r2SCAN+rVV10 gives the band of the Si-O stretch of OH bonded to Si and Y (one mode per cell) at the reacting site after the step Y-O-H* + HfCl4 → Y-O-HfCl3* + HCl (earlier: YCp3 binds at O-H and loses Cp as CpH, then H2O replaces the grafted group's Cp with OH, releasing CpH (twice)) on α-cristobalite SiO2(101) with 4.9 single silanols per nm² (1.6 nm² cell) (remark: not checked against measurements; one OH had gained or lost an atom beforehand, which the equation doesn't show; the product may have lower forms) an infrared band strength per cell for out-of-plane polarisation of 17 km/mol.
rev-vdW-DF2 predicts that the band of the Hf-Cl stretch of Cl bonded to Hf (mixed with the motion of the slab's own bonds; the lower in wavenumber of 2 such; 2 modes per cell) at the reacting site after the step HfCl4 → HfCl3* + Cl* on clean p(2×2)-reconstructed Si(100) surface with asymmetric dimers (in-plane cell area of 1.2 nm²) (remark: not checked against measurements; the product may have lower forms; less sure, as it couples to atoms that were held) has an infrared band strength per cell for out-of-plane polarisation of 3.0 km/mol.